C at the coincidence interface of Cu(111) with N-terminated TiN(111), one solute atom per 0.66 nm², matched at 4:3 surface cells, rotated by 30°, TiN strained by -2.4% and -2.4% by r²SCAN (remark: not checked against measurements; an idealized interface, with no sites tried inside the TiN) → E_seg,FS (interstitial site in bulk Cu, solute on the TiN fracture surface, negative if favourable) -1.96 eV
amorphous indium gallium zinc oxide with an atomic ratio of In:Ga:Zn = 1:4:1, O atom (bonded to 3 In; 2.82 Å from the defect) at an O vacancy holding two H (charge +2; as one H on metal and a hydroxyl; the missing O was bonded to 3 Ga; nearest metals Ga at 1.8 Å, Ga at 2.4 Å, Ga at 2.8 Å, Ga at 2.9 Å and Ga at 3.1 Å) by LAK on r²SCAN geometries (remark: such values missed their lab check; a learned potential made the glass) → ¹⁷O quadrupole coupling constant (C_Q) 5.76 MHz
m-HfO2 (space group P21/c) with uncompensated oxygen vacancies at 3.12% of oxygen sites, Hf32O62 cell, energetically most favorable orientation of this phase when held to the polar phase's (001) plane at +2% equibiaxial strain by r²SCAN+rVV10 → ⟨Z*⟩ of Hf 5.05 e, ⟨Z*⟩ of O -2.61 e
fluorine-terminated bixbyite-type Y2O3(111) with a F surface density of 3.1 nm⁻², reaction Y* + 3 F* + 3 Hacac(g) → Y vacancy + Y(acac)3(g) + 3 HF(g) at a top Y atom (originally bonded to 3 O and 3 F), 1.94 nm² supercell by r²SCAN+rVV10 (remark: this method missed its lab check on which materials etch) → total reaction energy per atom removed 7.36 eV
amorphous InGaZnO4 (cooled at 3 K/ps), Zn atom (bonded to 5 O; 3.68 Å from the defect) at interstitial H (charge +1; as a hydroxyl; nearest metals In at 2.6 Å, Zn at 2.6 Å, In at 2.6 Å, Ga at 2.7 Å and Zn at 2.9 Å) by HSE06 on r²SCAN geometries (remark: such values missed their lab check; a learned potential made the glass; includes a lasting rearrangement of the glass) → electric quadrupole interaction constant C_Q(⁶⁷Zn) 13.8 MHz
BPSG with an atomic ratio B:P:Si = 3:2:14 (modeled as Si28B6P4O75), reaction P-O + NH3 → P-NH2 + H-O of one molecule with one P-O bond, attack on P in one PO4 unit, breaking a representative 1.57 Å bond to the O that bridges 1 P and 1 Si at 138° by r²SCAN+rVV10 (remark: not checked against measurements; the glass is a bond-switching model; other bonds change too) → energy of the unreacted molecule adjacent to the bond vs. the isolated molecule and guest-free glass -0.48 eV
an adlayer of atomic I on Cu(111), 0.9 nm² cell by optB88-vdW//rev-vdW-DF2 → average formation energy per adsorbed species at 7.8 per square nanometre, relative to I2 in the gas phase -1.37 eV
C in Fd-3m, interstitial Cu, charge +1, no free-carrier scattering by HSE06 (partly with r²SCAN force constants) + T-matrix and Boltzmann transport (remark: the same calculation in r2SCAN missed its lab check on dopants that give free carriers; may not be converged in the phonon mesh; from a small supercell, whose images affect the defect strongly) → defect concentration at which κ_latt(300 K) is 10% below its defect-free value 5.1e+17 cm^-3, defect concentration at which κ_latt(300 K) is 50% below its defect-free value 9.3e+18 cm^-3
Si0.5Ge0.5(100)-(2×1), with one H on each dimer atom, then modified (H replaced by F: 3.3 per nm²), recoil ejection of SiF from the surface, kick along the outward normal to the group SiF as a whole, which has 3 Si-Ge bonds to the surface and whose Si lies 1.52 Å below the highest atom, 1.22 nm² cell at 0 K, one trajectory after a recoil of 7.502 eV by r²SCAN molecular dynamics → ΔE_pot(t = 107.8 fs) 5.70 eV, ΔE_pot(t = 134.8 fs) 5.99 eV, ΔE_pot(t = 166.3 fs) 6.13 eV
reaction HCl* → Cl* + H* on Si-terminated ZrSi2(021) (axes c < a < b) by harmonic transition-state theory on RPBE//rev-vdW-DF2 (remark: the saddle is mainly another motion than the bond's breaking) → log10 of the reverse reaction rate per site in s⁻¹ at unit coverages and 300 °C -2.2, log10 of the reaction probability per incident gas molecule at 300 °C -3.5
orthorhombic HfSi in Pnma, No. 62, (100) facet, outer planes as cut: Si/Hf/Hf/Si at depths of 0.0/0.9/1.9/2.8 Å, axes: 6.9 × 3.8 × 5.2 Å by rev-vdW-DF2 (remark: not checked against measurements) → specific surface energy 2.66 J m⁻²
gas-phase reaction SiHMe(OEt)2 + HF → SiMeF(OEt)2 + H2 by ωB97M-V//PBE0-D3(BJ) (remark: not checked against measurements; the barrier from the reactants' complex may be much higher) → one-step barrier height in enthalpy at 298 K with respect to the free reactants 93.9 kJ mol⁻¹, one-step free-energy barrier at T = 298 K and p = 1 bar, measured from the isolated reactants 139 kJ mol⁻¹, one-step free-energy barrier at T = 500 K and p = 1 bar, measured from the isolated reactants 171 kJ mol⁻¹, one-step free-energy barrier at T = 700 K and p = 1 bar, measured from the isolated reactants 202 kJ mol⁻¹
gaseous Ru(allyl)Cl(CO)3, name: (allyl)tricarbonylchlororuthenium by ωB97X-D3(BJ) → largest C–Ru–Cl bond angle 176 deg, smallest C-Ru-allyl angle 94 degrees, largest C-Ru-allyl angle 130 degrees, Cl-Ru-allyl angle 90 degrees
dried amorphous SiO2 surface with strained, exposed Si and a free OH density of 1.4 nm⁻², Cl atom (bonded to Si of the surface) of reacted ZrCl4 (split into Cl3Zr (on O) and Cl (on Si)), adsorbed at an areal density of 0.69/nm² by r²SCAN ΔSCF on r²SCAN+rVV10 geometries (remark: its lab check passed, but had no case like this; one small patch, and a learned potential made the glass; the surface is metastable, as it has a lower form; other products may be lower) → Cl 2p3/2 XPS binding energy referred to the vacuum level of the surface before adsorption and calibrated to a single measured peak 206.00 eV
AlCl3 on bare h-La2O3(0001), coverage 0.83 × 10¹⁴ cm⁻², molecular state by rev-vdW-DF2//r²SCAN+rVV10 (remark: not checked against measurements; counts from the monomer, though the vapour can be largely dimers) → adsorption energy (negative if bound) -3.17 eV
rutile TiO2 supercell (16 formula units) containing 1 oxygen vacancy and 2 Al substituting for Ti, lowest arrangement found, (110) film at 0% biaxial strain, space group Fmm2 by DD-PBE0 on r²SCAN+rVV10 geometries (remark: not checked against measurements; for one orientation of the dopants) → calculated band gap Eg 3.30 eV
sinoite (Si2N2O), missing Si atom, charge +1, spin 1/2, about C1 symmetry, nucleus: Si with 1 O at 1.62 Å and 3 N at 1.71 to 1.74 Å, 3.49 Å from the atom with the most spin by r²SCAN on HSE06 geometries (remark: the state is in doubt; the isotropic part lacks core polarization) → isotropic HFCC of ²⁹Si 9.39 MHz, axial component b of the ²⁹Si hyperfine tensor (A∥ = a + 2b) -0.33 MHz
an isolated pair of neutral N and Ar atoms, lowest electronic state found, relative to the separate atoms by scalar-relativistic MP2 (remark: not checked against measurements) → pair potential V(r) at r = 0.35 Å 860.7 eV, pair potential V(r) at r = 0.4 Å 620.3 eV, pair potential V(r) at r = 0.45 Å 464.1 eV, pair potential V(r) at r = 0.5 Å 357.9 eV, pair potential V(r) at r = 0.6 Å 220.2 eV, pair potential V(r) at r = 0.7 Å 130.0 eV
OH⁻-induced splitting of the Si–Si linkage in SiH(SiH3)2-SiH3 (a molecular model of silicon) in water with N(CH3)4⁺ present, associative mechanism, 3 additional explicit waters, preformed etchant complex at 1 mol/L by PBE0-D3(BJ)/SMD//B3LYP-D4 (remark: this method missed its lab check; in ωB97M-V/SMD it lies below a neighboring minimum, so is no barrier from that side) → Gibbs free energy change at 25 °C from the isolated reactants to the third transition state (transfer of hydrogen) 42.6 kJ mol⁻¹
gas-phase reaction HfCl3(OSiMe3) → HfCl3 + OSiMe3 by ωB97M(2)//PBE0-D3(BJ) (remark: not checked against measurements) → DH_298 (bond dissociation enthalpy) 595.4 kJ mol⁻¹
scission of surface-bound Co(CH2CHCH2)(CO) into surface-bound Co(CO) and CH2CHCH2 on the Co/Si termination of CoSi2(110) by rev-vdW-DF2 (remark: this method missed its lab check; a much lower path may exist) → activation energy from the adsorbed reactant 1.33 eV
amorphous indium gallium zinc oxide with an atomic ratio of In:Ga:Zn = 1:3:2, O atom (bonded to 3 Ga at 1.86 Å), defect-free, melt-quenched sample 1 by LAK on r²SCAN geometries (remark: such values missed their lab check; a learned potential made the glass) → ¹⁷O quadrupole coupling constant (C_Q) 5.49 MHz
single Mo adatom on Ru(0001) with Sb in a quarter of its top layer by RPBE (remark: the same calculation in r2SCAN+rVV10 missed its lab check on metal adatoms; the added element's arrangement is assumed) → adatom adsorption energy, E_ads = E(slab+atom) − E(slab) − E(atom) -4.021 eV
H solute atom at the Σ3 (111) symmetric tilt grain boundary about [1-10] in fcc Ir, 1 solute atom per 0.77 nm² by r²SCAN (remark: not checked against measurements) → surface binding energy of the solute relative to an interstitial site in bulk Ir, negative for binding, at the most stable site on either fracture surface -1.63 eV